PET-MAD-S 1.6 (machine-learned potential) gives In substituting for Ge (site 4 of 9) in Ge9Si in R3m (1 in 36) a substitutional energy of 0.56 eV. LDA predicts that a P_{O} center (3-fold site) in Mg2C2O3Se3 in C2 (substituted fraction x = 1/9) (remark: doubtful: it includes the strain energy of another functional's geometry) has a substitutional energy of 5.26 eV. SevenNet-l3i5 (machine-learned potential) predicts that a Nb_{Ti} center in Ti2CSn MAX phase in P63/mmc (+1.6% biaxial strain in the (0001) plane (indexed on the ordered cell), 1 in 16) has a substitutional energy of 0.53 eV. LDA predicts that Si substituting for B (next to 3 As and 1 Sb) in GaB2AsSb2 in P3m1 (1 in 8) (remark: doubtful: it includes the strain energy of another functional's geometry) has a substitutional energy of -0.37 eV. GGA-PBEsol predicts that a Hf_{Nb} center in ordered Ta0.5Nb0.5Al3 in Cmmm (-0.75% biaxial strain in the (010) plane ({001} in the parent tetragonal cell), 1/4 doping) has a substitutional energy of 0.22 eV. GGA-PBE gives an Au_{Cd} center (site 2 of 2) in VInCd2As4 in I-4 (substituted fraction x = 1/8) a substitutional energy of 0.77 eV. LDA predicts that a Sn_{Si} center (next to 4 Co, 2 Ni and 2 Si) in NiCoSi2 in Pmc21 (substituted fraction x = 1/16) (remark: doubtful: it includes the strain energy of another functional's geometry) has a substitutional energy of 1.72 eV. r²SCAN gives an Al_{Si} center (site 1 of 3) in ordered Ge0.625Si0.375 in R3m (substituted fraction x = 1/12) (remark: doubtful: it includes the strain energy of another functional's geometry) a substitutional energy of 0.41 eV.